{"formula": "ThRhP", "sg": "P63/mmc, No. 194", "case": "(10-12) slab", "xc": "RPBE", "remark": "on (10−12), nearest to Rh", "dissociative adsorption barrier of gas-phase CH4 (RPBE) [eV]": 0.94, "CH4 dissociation TS energy (RPBE) [eV]": 0.94, "RPBE dissociative adsorption energy of CH4 (adjacent fragments) [eV]": 0.06}